Simulation summary

Crystal; Method; Magnitude of the RPA energy difference from the ZrBeSi-type phase [meV per atom]
half-Heusler NiYSb; derived from the RPA on a second structure type (on r2SCAN's orbitals); 95
half-Heusler BiPtSc; derived from the RPA on a second structure type (on r2SCAN's orbitals); 310